compound & space group & system & functional & work function φ [eV] \\
\hline
L12 LiAl3 & - & (221) surface & DFT (r2SCAN) & 4.0 \\
monoclinic Pd6B & C2/c & (110) surface & DFT (r2SCAN) & 4.5 \\
Ruddlesden-Popper Sr2MoO4 & - & (001) surface & DFT (r2SCAN) & 1.7 \\
Ti15TaS32 & R-3m & (10-11) surface & DFT (r2SCAN) & 5.8 \\
orthorhombic Co8Pt & Cmcm & (010) surface & r2SCAN+rVV10 & 4.8 \\
orthorhombic Ti2Pd2Pt & Cmcm & (010) surface & r2SCAN+rVV10 & 4.5 \\
half-Heusler ThNiSn & - & (100) surface, without spin polarization & r2SCAN+rVV10 & 3.7 \\
trigonal MnCo3Ge2 & P-3m1 & (10-12) surface & DFT (r2SCAN) & 4.5 \\
hexagonal SrPd2Pt3 & P6/mmm & (21-30) surface & DFT (PBEsol) & 4.1 \\
orthorhombic lanthanum monogermanide & Pnma & (001) surface & DFT (r2SCAN) & 2.6 \\
rhombohedral Er3Ni7Be2 & R-3m & (0001) surface, without spin polarization & DFT (r2SCAN) & 3.3 \\
cubic V6CoIr & Pm-3 & (210) surface & DFT (r2SCAN) & 4.4 \\